Calculated properties

formula, space group, case, theory, remark, result
copper fluorosilicate, P-1, "neutral fluorine vacancy (site 1 of 3), 32-atom cell", DFT (r2SCAN), doubtful, average outward breathing displacement of the defect's nearest neighbours 0.059 Å; largest atomic shift in the host crystal 1.759 Å
ScTi2Ru3 (110) surface, P4/mmm, 8.7 Å film, DFT-PBEsol, -, E_surf 2.60 J/m^2
Ca4IrRh2PtSi4, Pm, -, TM, -, D(E) averaged from about 0.4 eV below to about 0.4 eV above E_F 0.501 states/eV per atom
ZnN6, C2, "arsenic-for-zinc substitution, 1 in 4", DFT (r2SCAN), -, ΔE_sub 3.30 eV
zinc oxide, -, "hydrogen-for-oxygen substitution, 1 in 24", hybrid DFT (HSE06), -, ΔE_sub 4.61 eV
HfZr2MoC4 (010) surface, C2/m, 4.8 Å film, hybrid DFT (HSE06), doubtful: it includes the strain energy of another functional's geometry, E_surf 3.32 J/m^2
Ag2GeTe3, Cmc21, "(010) surface, 3.8 Å film", DFT-PBEsol, -, E_surf 0.24 J/m^2
BaAsF, C2/m, "(010) surface, 8.9 Å film", rev-vdW-DF2, doubtful: it includes the strain energy of another functional's geometry, E_surf 0.49 J/m^2
LuCu2O4, I41/a, -, DFT (r2SCAN), -, D(E) averaged from about 0.4 eV below to about 0.4 eV above E_F 0.242 states/eV per atom; spin polarization ratio near the Fermi energy 90.59 %; highest spin magnetic moment among all atomic sites 0.343 μB
SrCaSn, -, "(110) film, about 11 Å thick", N12-SX, -, theoretical minimum direct band gap 0.847 eV
RhCu7, Fm-3m, "neutral antisite copper on the rhodium sublattice, 32-atom cell, Rh-rich", r2SCAN+SOC, -, E_f -0.05 eV
Ca2Ti2SO5, Fmm2, -, BEEF-vdW, doubtful: it includes the strain energy of another functional's geometry, ΔE_mix vs. I4/mcm CaTiO3 and I4/mcm CaTiS3 -22.71 meV per atom
Cs3KNa2P3H3, R3, -, DFT-PBEsol, -, polycrystalline transverse sound velocity 1.548 km/s; Debye temperature Θ_D from the average sound velocity 170.1 K
HfTaSi, -, "thin film exposing the (001) face, about 7 Å thick (on the ordered crystal's own axes), with Nb for the outermost Hf", DFT (LDA), -, electron work function 4.14 eV
Ti2WCu, P4/mmm, "neutral copper vacancy, 32-atom cell", r2SCAN+D3(BJ)-ATM, -, D(E) averaged from about 0.4 eV below to about 0.4 eV above E_F 0.935 states/eV per atom
Hf2Zr2S3O3, Cm, -, DFT (r2SCAN), -, mean interatomic distance between sulfur and its 4 nearest neighbouring atoms 2.542 Å; mean interatomic distance between oxygen and its 4 nearest neighbouring atoms 2.233 Å
MgHfFe4, F-43m, "neutral antisite hafnium on the magnesium sublattice, 24-atom cell", DFT-PBEsol, -, D(E) averaged from about 0.4 eV below to about 0.4 eV above E_F 0.836 states/eV per atom; spin polarization ratio near the Fermi energy 3.75 %; total magnetization of the cell 22.74 μB; highest spin magnetic moment among all atomic sites 1.627 μB
γ-trititanium pentoxide, -, -, PBEsol+DMFT, -, long-time d-shell moment in the paramagnet (maximum over sites) 0.394 μB; largest unscreened (instantaneous) d-shell local moment 1.323 μB
ordered Cd0.75Zn0.25S0.75Te0.25, P1, "neutral tellurium vacancy (next to 2 Cd and 2 Zn), 32-atom cell, from the pure elements", DFT (r2SCAN), -, E_f 2.67 eV
Y2GaSi2, P4/mbm, "neutral antisite silicon on the gallium sublattice, 30-atom cell, from the pure elements", SevenNet-l3i5 (machine-learned potential), -, E_f 0.48 eV
Y3Pt2AuZn3, P31m, "manganese-for-platinum substitution, 1 in 6", hybrid DFT (HSE06), -, D(E) averaged from about 0.4 eV below to about 0.4 eV above E_F 0.563 states/eV per atom; spin polarization ratio near the Fermi energy -1.39 %; total magnetization of the cell 3.59 μB; highest spin magnetic moment among all atomic sites 4.367 μB
HfSn4Se10, C2/m, -, r2SCAN+D3(BJ), -, a-axis lattice constant 14.08 Å; length of lattice vector b 3.806 Å; length of lattice vector c 14.71 Å
RuAg2O2F4, C2/m, -, r2SCAN+rVV10, -, formation energy from the elements -1.30 eV atom⁻¹
ordered WSe0.5Te1.5, P21/m, -, revTPSS, -, theoretical energy band gap 0.82 eV